{"compound": "monoclinic Li2O4Ru", "space_group": "Pc", "method": "a test of r²SCAN's magnetic order (no splitting calculated)", "HSE06 mean altermagnetic band splitting [eV]": 0.000}
{"compound": "Cs5Co2O6(O2)", "space_group": "C2/m", "method": "r²SCAN+U", "density [g cm⁻³]": 4.37, "energy above the lowest-energy combination of other phases [meV/atom]": 43}
{"compound": "cubic Ca3Fe4Ge4", "space_group": "I-43m", "method": "a learned potential, which relaxed it where DFT didn't", "MLIP equilibrium volume V_0 [A^3/atom]": 18.40, "formation energy (MLIP relaxation, no DFT) [eV/atom]": -0.315, "energy above hull after MLIP-only relaxation [meV/atom]": 91}
{"compound": "cubic Lu2O7Th2", "space_group": "Fd-3m", "method": "r²SCAN", "density [g cm⁻³]": 9.68, "energy above the lowest-energy combination of other phases [meV/atom]": 138, "atomization energy per atom [eV/atom]": 7.58}
{"compound": "rhombohedral Cr2O8PbRb2", "space_group": "R-3m", "method": "r²SCAN+rVV10", "density [g cm⁻³]": 4.98, "energy above the lowest-energy combination of other phases [meV/atom]": -12, "atomization energy per atom [eV/atom]": 4.71}
{"compound": "tetragonal BCa3N3", "space_group": "P4/mmm", "method": "a fit to the RPA's screening (on r²SCAN's bands)", "screening parameter μ [Å⁻¹]": 1.35}
{"compound": "hexagonal CNi2Y2", "space_group": "P63/mmc", "method": "r²SCAN", "V/N [A^3/atom]": 17}
{"compound": "hexagonal CsVCl3", "space_group": "P63/mmc", "method": "GGA-PBE", "magnetic moment [μB per atom]": 0.0}
{"compound": "monoclinic KO3V", "space_group": "C2/c", "method": "GGA-PBEsol", "magnetic moment [μB per atom]": 0.0}
{"compound": "rhombohedral CCl9Sb", "space_group": "R3", "method": "r²SCAN+D4", "V/N [A^3/atom]": 30}
{"compound": "orthorhombic ordered Rb1.5Li0.5S", "space_group": "Ibam", "method": "r²SCAN", "density [g cm⁻³]": 2.53, "energy above the lowest-energy combination of other phases [meV/atom]": 109, "atomization energy per atom [eV/atom]": 2.81}
{"compound": "HgTe", "space_group": "I-43d", "method": "r²SCAN", "density [g cm⁻³]": 7.94, "energy above the lowest-energy combination of other phases [meV/atom]": 94, "atomization energy per atom [eV/atom]": 1.47, "density of states at the Fermi level [per eV per atom]": 0.01, "expt.": "HgTe (F-43m): density 8.079 g/cm³ (single crystal, 290 K), cohesive energy 1.65 eV per atom"}
{"compound": "rhombohedral Ir3KTe6", "space_group": "R-3", "system": "spin polarization neglected", "method": "r²SCAN+rVV10", "bulk modulus B [GPa]": 24}
{"compound": "trigonal ordered GdBr0.5Cl1.5", "space_group": "P-3m1", "method": "r²SCAN+rVV10", "formation energy [eV/atom]": -2.3}
{"compound": "monoclinic Al2GaIn3O9", "space_group": "Cm", "method": "r²SCAN", "modulus of elasticity in shear [GPa]": 90.4, "Young's modulus [GPa]": 236}
{"compound": "GdAlSi", "space_group": "I41md", "method": "r²SCAN", "modulus of elasticity in shear [GPa]": 62.2, "Young's modulus [GPa]": 152}
{"compound": "orthorhombic Cl2LiTl", "space_group": "Cmcm", "method": "r²SCAN", "density [g cm⁻³]": 4.56, "energy above the lowest-energy combination of other phases [meV/atom]": 6, "atomization energy per atom [eV/atom]": 3.18}
{"compound": "cubic Cl3MnTl", "method": "HSE06+D3", "magnetic moment [μB per atom]": 0.0}
{"compound": "monoclinic IrOsSbTe3", "space_group": "P21", "method": "r²SCAN", "bulk modulus B [GPa]": 136}
{"compound": "tetragonal Ge2LuNi2", "space_group": "I4/mmm", "method": "r²SCAN", "V/N [A^3/atom]": 15}
{"compound": "rhombohedral KO2Rh", "space_group": "R-3m", "method": "r²SCAN+rVV10", "V/N [A^3/atom]": 12}
{"compound": "double perovskite Ba2CoO6W", "method": "r²SCAN+U", "formation energy [eV/atom]": -2.6}
{"compound": "LuIr2B", "space_group": "P6222", "method": "GGA-PBE", "formation energy [eV/atom]": -0.7}
{"compound": "Pd5Ag2ZnSn2", "space_group": "C2/m", "method": "r²SCAN", "V/N [A^3/atom]": 16}
{"compound": "orthorhombic B3CrSi3V2", "space_group": "Cmcm", "method": "GGA-PBE", "bulk modulus B [GPa]": 228}
{"compound": "monoclinic N4Se4Zr5", "space_group": "P2/m", "method": "r²SCAN", "density [g cm⁻³]": 5.95, "energy above the lowest-energy combination of other phases [meV/atom]": 58, "atomization energy per atom [eV/atom]": 6.20}
{"compound": "Tl2MgSnS4", "space_group": "I-42m", "method": "r²SCAN", "magnetic moment [μB per atom]": 0.0}
{"compound": "rhombohedral AcRbS2", "space_group": "R-3m", "method": "r²SCAN+rVV10", "calculated E_g^dir [eV]": 3.24}
{"compound": "monoclinic F4FeNa", "space_group": "P21/c", "method": "r²SCAN+U", "magnetic moment [μB per atom]": 0.0}
{"compound": "tetragonal CaH4V", "space_group": "P4/mmm", "system": "spin polarization neglected", "method": "r²SCAN", "formation energy [eV/atom]": -0.3}
{"compound": "MnTa2N4", "space_group": "Fd-3m", "method": "r²SCAN", "maximum local magnetic moment [Bohr magnetons]": 3.91, "magnetisation μ_0M [T]": 0.00, "spin polarization ratio at the Fermi energy (absolute value) [%]": 0.0, "energy gain of the FM state over the most stable alternative spin configuration [meV per magnetic atom]": -28}
{"compound": "SrCaCuH6", "space_group": "F-43m", "method": "r²SCAN", "V/N [A^3/atom]": 11}